| formula | symmetry | theory | energy of formation [eV per atom] |
|---|---|---|---|
| NbPdZn | Cmcm | r²SCAN | -0.33 |
| Sn<sub>3</sub>CrSe<sub>6</sub> | #146 | r2SCAN+rVV10 | -0.45 |
| Ni<sub>5</sub>Co | #187 | r²SCAN | 0.03 |
| Zn<sub>3</sub>LaN<sub>3</sub> | #194 | r²SCAN | -0.47 |